DFT results

Li3MnTaO5 (P-1)
functional: r2SCAN+U
magnetic moment: 0.00 Bohr magnetons per atom

Rb3ScF6 (Fm-3m)
functional: PBE0
magnetic moment: 0.00 Bohr magnetons per atom

TlNi2Se3 (P-3m1)
functional: DFT-PBE
magnetic moment: 0.00 Bohr magnetons per atom

Ag2CrF6 (P1)
functional: r2SCAN+U
magnetic moment: 0.22 Bohr magnetons per atom

Cs5Tl4I9 (I4/mmm)
functional: DFT-PBE
magnetic moment: 0.00 Bohr magnetons per atom

filled skutterudite BaOs4Sb12
functional: r2SCAN+rVV10
magnetic moment: 0.00 Bohr magnetons per atom

Tl2NiMnBr6 (P4/mbm)
functional: r2SCAN+U+rVV10
magnetic moment: 0.00 Bohr magnetons per atom

Ba2MgAs2O6 (R-3m)
functional: r2SCAN+rVV10
magnetic moment: 0.00 Bohr magnetons per atom

Na2Be2AsP (P-6m2)
functional: HSEsol
magnetic moment: 0.00 Bohr magnetons per atom

TiAl3-type TaNi3
functional: DFT-r2SCAN
magnetic moment: 0.00 Bohr magnetons per atom

KNiRhF6 (F-43m)
functional: r2SCAN+U
magnetic moment: 0.00 Bohr magnetons per atom

K2Pt3S4 (R-3m)
functional: DFT-HSE06
magnetic moment: 0.00 Bohr magnetons per atom

pyrite-type MgSe2 (Pa-3)
functional: HSEsol
magnetic moment: 0.00 Bohr magnetons per atom

FeHPO3 (ferrous phosphite) (Pmn21)
functional: r2SCAN+U
magnetic moment: 0.00 Bohr magnetons per atom

HfCo3 (Pm-3m)
functional: DFT-PBE
magnetic moment: 0.68 Bohr magnetons per atom
expt.: HfCo3 (C15, Fd-3m): saturation moment per atom = 0.09 μB

La2Ru2I (P-6m2)
functional: r2SCAN+rVV10
remark: the magnetic order is undecided
magnetic moment: 0.26 Bohr magnetons per atom